{"formula": "corundum (aluminum(III) oxide)", "case": "Mg–Zr defect pair (Mg_{Al}–Zr_{Al}), charge -1, spin 1/2, about C1 symmetry, nucleus: Mg with 6 O at 1.92 to 2.13 Å, part of the defect, 2.83 Å from the atom with the most spin", "xc": "r2SCAN on HSE06 geometries", "remark": "the isotropic part lacks core polarization", "isotropic hyperfine constant a(²⁵Mg) [MHz]": 0.25, "b(²⁵Mg) = (A∥ − a)/2 [MHz]": -0.20}
{"formula": "MgO", "sg": "Fm-3m", "case": "Hf on Mg's site, charge 0, spin 1, about C2h symmetry, nucleus: Mg with 6 O at 2.10 to 2.18 Å, 2.95 Å from the atom with the most spin, mean of 2 alike", "xc": "HSE06", "remark": "the isotropic part lacks core polarization", "isotropic hyperfine constant a(²⁵Mg) [MHz]": -2.54, "b(²⁵Mg) = (A∥ − a)/2 [MHz]": -0.37}